Computed values

When YPd6Au6 in Immm is calculated with r²SCAN, the reflectance at 450 nm is 50 %, the reflectance at 550 nm is 57 %, the reflectance at 633 nm is 60 % and the reflectance at 650 nm is 60 %.
When OsTbB₄ in Pbam is calculated with r²SCAN, the ω_p is 2.97 eV, the rms Fermi velocity ⟨v_F²⟩^(1/2) is 5.01 ×10⁵ m/s, the product of electrical resistivity ρ and carrier mean free path λ is 29.8 ×10⁻¹⁶ Ω m², the lowest Drude plasma frequency is 2.66 eV, the Drude plasma energy (maximum over directions) is 3.12 eV and the best-axis ρλ is 25.8 ×10⁻¹⁶ Ω m².
When Ba2Pt4GaSb3 in P-4m2 is calculated with r²SCAN, the C_abs/V of a small sphere in water (400–700 nm) is 24 μm²/μm³ and the C_abs/V of a small sphere in water (700–1350 nm) is 7.4 μm²/μm³.
When GaCuPd₄P in P4/mmm is calculated with r²SCAN, the ε_2 at 0.5 eV excluding the intraband (Drude) term is 31, the ε_2 at 0.75 eV excluding the intraband (Drude) term is 45, the ε_2 at 1 eV excluding the intraband (Drude) term is 30, the ε_2 at 1.25 eV excluding the intraband (Drude) term is 23, the ε_2 at 1.5 eV excluding the intraband (Drude) term is 22 and the ε_2 at 2 eV excluding the intraband (Drude) term is 19.
When Sr3Pt2P4 in C2/m is calculated with r²SCAN (remark: metallic, and in good metals electrons carry most of the heat), the B/G is 1.72, the longitudinal speed of sound is 4.72 km s⁻¹, the sound velocity v_T (shear mode) is 2.70 km s⁻¹, the mean sound velocity v_m is 3.00 km s⁻¹, the Debye temperature is 321 K and the amorphous limit of the lattice thermal conductivity is 0.73 W m⁻¹ K⁻¹.
We ran r²SCAN on GaTa₄Si in P4/mcc and found that its V_zz(Ta) is 10.3 ×10²¹ V/m², its η_Q(Ta) is 0.47, its magnitude of the Ta quadrupole coupling constant is 793 MHz, its max. NQR freq. (Ta) is 166 MHz, its V_zz(Ga) is 6.83 ×10²¹ V/m² and its η_Q(Ga) is 0.00.
We ran r²SCAN on AgMgSc₂ in P4mm and found that its volume is 21.4 Å^3/atom.
When InMg₂Sc₃ in P-3m1 is calculated with r²SCAN, the average atomic basin volume of scandium from Bader analysis is 16.0 Å³, the average atomic basin volume of magnesium from Bader analysis is 19.4 Å³ and the average atomic basin volume of indium from Bader analysis is 44.9 Å³.
We ran r²SCAN on MgB₂C₂ in Cmce and found that its splitting of the top two valence bands is 0.00 eV.
When MgCrP2O7 in C2 is calculated with r2SCAN+U, the single-crystal elastic constant C46 is 22.9 GPa.
When Zr₂SbS in R3m is calculated with r²SCAN, the bulk modulus is 119 GPa.
We ran r²SCAN on Pd₃BaSi in Imma and found that its nearest-neighbour Pd–Si distance is 2.43 Å and its nearest-neighbour Ba–Pd distance is 3.15 Å.
We ran r²SCAN on La2GaGe in Amm2 and found that its ω_p is 2.66 eV, its rms Fermi velocity ⟨v_F²⟩^(1/2) is 4.12 ×10⁵ m/s, its product of electrical resistivity ρ and carrier mean free path λ is 31.4 ×10⁻¹⁶ Ω m², its lowest Drude plasma frequency is 1.78 eV, its Drude plasma energy (maximum over directions) is 3.70 eV and its best-axis ρλ is 16.8 ×10⁻¹⁶ Ω m².
We ran r²SCAN on Zr4Os2C in Fd-3m and found that its ω_p is 1.97 eV, its rms Fermi velocity ⟨v_F²⟩^(1/2) is 2.06 ×10⁵ m/s and its product of electrical resistivity ρ and carrier mean free path λ is 28.7 ×10⁻¹⁶ Ω m².
We ran r2SCAN+rVV10 on Ca6Sb3As in P21/c and found that its electron effective mass m* is 0.97 m₀.
When Pu₂CoCdO₈ in Cmmm is calculated with r2SCAN+U, the per-atom electron population of the occupied Cd(4d) states is 9.9, the band center ε_4d − E_VBM of occupied Cd states is -6.81 eV, the per-atom electron population of the occupied Co(3d) states is 7.1, the band center ε_3d − E_VBM of occupied Co states is -2.84 eV, the per-atom electron population of the occupied Pu(6d) states is 1.5 and the band center ε_6d − E_VBM of occupied Pu states is -3.82 eV.
We ran r²SCAN on GaHf₄Sb in P4/mcc and found that its per-atom electron population of the occupied Sb(5s) states is 1.4, its Sb 5s-band center vs. E_F (occupied states) is -10.79 eV, its per-atom electron population of the occupied Sb(5p) states is 3.5 and its Sb 5p-band center vs. E_F (occupied states) is -4.42 eV.
We ran r²SCAN on IrMo in P4/mmm and found that its average atomic basin volume of molybdenum from Bader analysis is 12.6 Å³ and its average atomic basin volume of iridium from Bader analysis is 16.9 Å³.
When RuFe₂Ti₃ in P4/mmm is calculated with r²SCAN, the ε_2 at 0.5 eV excluding the intraband (Drude) term is 53, the ε_2 at 0.75 eV excluding the intraband (Drude) term is 28, the ε_2 at 1 eV excluding the intraband (Drude) term is 28, the ε_2 at 1.25 eV excluding the intraband (Drude) term is 26, the ε_2 at 1.5 eV excluding the intraband (Drude) term is 29 and the ε_2 at 2 eV excluding the intraband (Drude) term is 32.
We ran r2SCAN+rVV10 on PuK₃Rb₃Br₈ in R-3m and found that its ab-plane effective electron mass is 0.39 m₀ and its electron effective mass along c is 0.40 m₀.
We ran r2SCAN + SOC on Li₃K₃As₂ in R-3m and found that its magnitude of the valence-band spin splitting is 0.00 meV, its spin-splitting parameter α of the valence band is 0.00 eV Å, its conduction-band spin splitting is 0.00 meV and its spin-splitting strength α in the conduction band is 0.00 eV Å.
When Eu₂KCl₆ in P-31m is calculated with r2SCAN+rVV10, the volume is 32.0 Å^3/atom.
When quadruple perovskite Mn₇BiO₁₂ in C2/m is calculated with r2SCAN+U, the volume is 10.4 Å^3/atom.
We ran r2SCAN + SOC on C₁₆H₁₈ClNO₂ in P2₁ and found that its magnitude of the valence-band spin splitting is 1 meV and its conduction-band spin splitting is 0.00 meV.